According to LAK on r²SCAN geometries, Si3Ge (space group P-4m2) in which Ga replaces 1.04% of the Si atoms (3.8×10²⁰ cm⁻³) (ordered alloy, periodic array of neutral dopants, site beside 2 Si and 2 Ge, at the undoped r2SCAN lattice, site symmetry mm2, no spin-orbit coupling) (remark: the same calculation in HSE06 missed its lab check; another form is close in energy, and other methods may prefer it) has an optical effective mass of the holes of 0.352 m_e and a unscreened plasma energy of 1.21 eV.
According to HSE06 on r²SCAN geometries, an H atom (neighbours Ga at 1.74 Å (which has 4 O), Zn at 1.83 Å (3 O), Zn at 2.14 Å (4 O); nearest O at 2.58 and 2.63 Å) at interstitial H (charge -1; as H on metal; nearest metals Ga at 1.7 Å, Zn at 1.8 Å, Zn at 2.1 Å, Zn at 3.3 Å and Ga at 3.7 Å) in amorphous InGaZnO4 of low density (5.53 g/cm³) (remark: such values missed their lab check, which had only other elements; a learned potential made the glass; usually not the lowest form at this charge; includes a lasting rearrangement of the glass) has a quadrupole coupling C_Q of ²H of 0.051 MHz and a field-gradient asymmetry η of 0.40.